DFT results

Ag₂MgPd₅ (space group P2/m) was studied in r2SCAN meta-GGA, where its total magnetic moment per atom equals 0.00 μB/atom.
Within GGA-PBEsol, C₇Cd₃V₁₄ (space group P3̄m1) is found to have a total magnetic moment per atom of 0.00 μB/atom.
Mg2TeS (space group P-4m2) was studied in HSE06 hybrid DFT, where its total magnetic moment per atom equals 0.00 μB/atom.
Within HSE06 hybrid DFT, BaLiP (space group P6₃/mmc) is found to have a total magnetic moment per atom of 0.00 μB/atom.
Within r2SCAN meta-GGA, Y3N2F3 (space group R-3m) is found to have a total magnetic moment per atom of 0.00 μB/atom.
Within DFT-LDA, GaNi₁₆Si₃₁ (space group I4̄3m) is found to have a total magnetic moment per atom of 0.00 μB/atom.
Within r2SCAN+U, CuAl2O4 (space group Imma) is found to have a total magnetic moment per atom of 0.00 μB/atom.
Lu9Zr10N20 (space group R-3m) was studied in r2SCAN meta-GGA, where its total magnetic moment per atom equals 0.00 μB/atom.
Cl₂H₁₂Ra₇ (space group P6̄) was studied in r2SCAN meta-GGA, where its total magnetic moment per atom equals 0.00 μB/atom.
Al₂C₃MgSi (space group P6₃mc) was studied in r2SCAN meta-GGA, where its total magnetic moment per atom equals 0.00 μB/atom.
Within r2SCAN+rVV10, AsKNb₂S₂ (space group P6̄m2) is found to have a total magnetic moment per atom of 0.00 μB/atom.
AlMnSi₆₂ (space group R3m) was studied in r2SCAN meta-GGA, where its total magnetic moment per atom equals 0.00 μB/atom.
Within r2SCAN meta-GGA, Sc2Al2Si2C5 (space group R-3m) is found to have a total magnetic moment per atom of 0.00 μB/atom.
Within r2SCAN meta-GGA, HfNbBC (space group Cmcm) is found to have a total magnetic moment per atom of 0.00 μB/atom.
CdClHSe₄Zn₃ (space group P2₁/m) was studied in HSE06+D3, where its total magnetic moment per atom equals 0.00 μB/atom.
KTlHg2S4 (space group I222) was studied in r2SCAN+rVV10, where its total magnetic moment per atom equals 0.00 μB/atom.
Within r2SCAN meta-GGA, AlGa₂GeN₅Zn (space group P1) is found to have a total magnetic moment per atom of 0.00 μB/atom.
Within HSE06 hybrid DFT, La₆MoO₁₂ (space group R3̄) is found to have a total magnetic moment per atom of 0.00 μB/atom.
Within r2SCAN meta-GGA, CNTaW (space group Pmm2) is found to have a total magnetic moment per atom of 0.00 μB/atom.
ordered Mg₀.₂₅Zn₂.₇₅Ni₂Ge (space group Imm2) was studied in r2SCAN+rVV10, where its total magnetic moment per atom equals 0.00 μB/atom.
Al₄CuTi₅ (space group P4/m) was studied in r2SCAN meta-GGA, where its total magnetic moment per atom equals 0.00 μB/atom.
NaNbSeS (space group P63mc) was studied in r2SCAN+rVV10, where its total magnetic moment per atom equals 0.00 μB/atom.
Within r2SCAN meta-GGA, Ba6Sr20MgO26 (space group Cm) is found to have a total magnetic moment per atom of 0.00 μB/atom.
Within r2SCAN+rVV10, N₂O₂S₃ (space group C2/c) is found to have a total magnetic moment per atom of 0.00 μB/atom.
BaLiMgRuSi (space group P4/nmm) was studied in r2SCAN meta-GGA, where its total magnetic moment per atom equals 0.00 μB/atom.
Os₄PbSb₁₂ (space group Im3̄) was studied in r2SCAN meta-GGA, where its total magnetic moment per atom equals 0.00 μB/atom.
Within r2SCAN meta-GGA, B₆Ba₃Ca₃N₁₂Na₃Sc (space group R3m) is found to have a total magnetic moment per atom of 0.00 μB/atom.
Within r2SCAN meta-GGA, Al₆Be₂O₁₈RbScV₂ (space group R3̄m) is found to have a total magnetic moment per atom of 0.00 μB/atom.
Within r2SCAN+rVV10, Be₆I₁₃Li (space group R3̄) is found to have a total magnetic moment per atom of 0.00 μB/atom.
Within r2SCAN meta-GGA, BaOTeZn (space group Cmcm) is found to have a total magnetic moment per atom of 0.00 μB/atom.
Ba3RuO6 (space group P21/c) was studied in r2SCAN+rVV10, where its total magnetic moment per atom equals 0.00 μB/atom.
Ag₄Cd₆In₇Li₃S₂₀ (space group I4̄) was studied in r2SCAN+rVV10, where its total magnetic moment per atom equals 0.00 μB/atom.